DFT results

formula; space group; system; theory; remark; result
Ti4LaBa3O12; P4/mmm; -; HSE; -; density of states within about 0.4 eV of the Fermi level 0.169 states/eV per atom
ZnLaSbS; R-3m; substitutional tellurium on the antimony site (TeSb), 1 in every 8 substituted; HSE; doubtful: it includes the strain energy of another functional's geometry; substitution energy -0.30 eV